DFT (PBEsol) predicts that AsCoLi(001) (space group P4/nmm) (thickness t = 6.1 Å) has a work function of 3.05 eV.
BLYP predicts that Si$_2$TiZr(010) (space group P2$_1$/m) (thickness t = 5.5 Å) has a work function of 3.27 eV.
When HfN (Fm-3m) is measured, the work function is 3.7 eV. DFT (r2SCAN) gives the (10-10) surface of HfN (space group P63/mmc) (8.1 Å film) a work function of 3.92 eV.
Experiment gives NiSi (Pnma) a work function of 4.84 eV (approximate value). vdW-DF2 predicts that ε-FeSi-type NiSi(001) (thickness t = 8.9 Å) has a work function of 4.73 eV.
DFT (PBEsol) predicts that TaW(010) (space group Cmm2) (thickness t = 9.2 Å) has a work function of 4.89 eV.
DFT (PBE) gives NiSi$_4$Ti(11$\bar{2}$0) (space group R$\bar{3}$m) (thickness t = 5.5 Å) a work function of 4.66 eV.
DFT (PBE) gives the (100) surface of CaRuO3 (space group Pnma) (11.1 Å film) a work function of 4.43 eV.
Experiment gives CHf (Fm-3m) a work function of 3.3 eV (approximate value). DFT-LDA predicts that rock salt CHf(110) (space group Fm$\bar{3}$m) (thickness t = 13.0 Å) has a work function of 3.93 eV.
DFT (PBEsol) predicts that the (010) surface of HfTiSi2 (space group Pmc21) (5.1 Å film) has a work function of 4.18 eV.
DFT (PBEsol) predicts that AlGa(010) (space group Cm) (thickness t = 4.5 Å) has a work function of 4.36 eV.
DFT (PBEsol) predicts that Fe$_4$Ni(110) (space group I4/m) (thickness t = 8.9 Å) has a work function of 4.16 eV.
DFT (PBE) predicts that the (110) surface of Mn2NiZn (space group P4/mmm) (6.2 Å film) has a work function of 4.42 eV.
DFT (r2SCAN) gives the (100) surface of RuSeTe (space group Pmn21) (5.9 Å film) a work function of 4.88 eV.
DFT-LDA predicts that GePt$_2$Si(010) (space group P2$_1$/m) (thickness t = 7.4 Å) has a work function of 4.98 eV.
DFT (PBEsol) predicts that CrB-type ScSi(001) (space group Cmcm) (thickness t = 10.9 Å) has a work function of 3.75 eV.
When Si2W (I4/mmm) is measured, the work function is 4.7 eV (approximate mid-value of reported values). DFT (PBE) gives α-Si$_2$W(110) (thickness t = 4.6 Å) a work function of 4.40 eV.
DFT-LDA predicts that CoPdSi$_2$(001) (space group P2$_1$) (thickness t = 13.8 Å) has a work function of 4.99 eV.
DFT (PBE) gives Pb$_3$SeTe$_2$(11$\bar{2}$0) (space group P$\bar{3}$m1) (thickness t = 6.8 Å) a work function of 4.40 eV.
DFT (r2SCAN) gives CrN$_3$TiZr(010) (space group Imm2) (thickness t = 6.6 Å) a work function of 3.00 eV.
In experiments on VN (Fm-3m), the work function is 3.56 eV. DFT (PBEsol) gives the (11-20) surface of WC-type VN (space group P-6m2) (8.1 Å film) a work function of 4.15 eV.
vdW-DF2 gives HfPtSi(001) (space group Pnma) (thickness t = 7.5 Å) a work function of 3.91 eV.
DFT (r2SCAN) gives gamma''-NbNi$_3$(100) (thickness t = 5.5 Å) a work function of 4.47 eV.
DFT (PBE) gives Ag$_2$Sr(110) (space group Imma) (thickness t = 8.2 Å) a work function of 3.24 eV.
DFT (PBEsol) predicts that As$_2$BaCoNi(100) (space group I$\bar{4}$m2) (thickness t = 4.0 Å) has a work function of 4.33 eV.